Computed values

MnFe₂Ni in No. 156, (112̄0) surface, 6.1 Å thin film
functional: r2SCAN+rVV10
magnetic moment per atom: 2.65 Bohr magnetons per atom

AgCu₃Zn₄ in No. 123
functional: HISS
electronic density of states near the Fermi level (within about 0.4 eV): 0.195 states/eV per atom

L12 FePd₃
functional: DFT (r2SCAN)
electronic density of states near the Fermi level (within about 0.4 eV): 0.705 states/eV per atom
spin polarisation near the Fermi level: -46.14 %
maximum spin magnetic moment on a single atom: 3.578 μB
M_orb for the most magnetic atomic species: 0.056 μB
experimental value: ordered moment 2.73 μB (AuCu3 type, for Fe, literature value, atomic order possibly incomplete)

CoAgAl₂ in No. 164, Sn(Al) defect, 1 of 18 replaced
functional: DFT (r2SCAN)
electronic density of states near the Fermi level (within about 0.4 eV): 0.342 states/eV per atom
spin polarisation near the Fermi level: -25.27 %
net μ_spin per cell: 10.1 μB
maximum spin magnetic moment on a single atom: 1.308 μB

Sc₆Cd₅Si in No. 65
functional: hybrid DFT (HSE06)
calculated band-gap energy: 0.00 eV

Hf₄ZnAlN₂ in No. 187, (112̄0) surface, 8.0 Å thin film
functional: AM05
work function Φ: 2.62 eV

Ru2Ir3Zn in P4/mmm
functional: LDA (VWN)
electronic density of states near the Fermi level (within about 0.2 eV): 0.727 states/eV per atom

Sn₃Ge₃Se₂S₂Te₂ in No. 8
functional: hybrid DFT (HSE06)
remark: doubtful: it includes the strain energy of another functional's geometry
formation energy referenced to the Cm phases of Sn₃Ge₃Se₄Te₂ and Sn₃Ge₃S₄Te₂: 3.051 meV/atom

Mg4NbSbAs6 in Cm
functional: LAK
remark: doubtful
hole conductivity effective mass (directional harmonic mean): 0.863 m0

NbAl2W12 in I4/m
functional: DFT (r2SCAN)
electronic density of states near the Fermi level (within about 0.4 eV): 0.481 states/eV per atom
formation energy referenced to the I4/m phases of AlW₄ and NbW₄: 18.33 meV/atom

tavorite LiNiSO₄F
functional: DFT (r2SCAN)
lattice parameter a: 5.114 angstrom
unit cell dimension b: 5.360 angstrom
unit-cell parameter c: 7.132 angstrom

Be₂ZnSe₃ in No. 9
functional: GW (G0W0 from PBEsol)
calculated band-gap energy: 3.55 eV